Computed values

Compound, Space group, Case, Method, Volume [Å³ per atom]
rhombohedral CdZn3Se2Te2, R3m, +1.5% axial strain in the [11-20] direction, Stillinger-Weber (force field), 26.8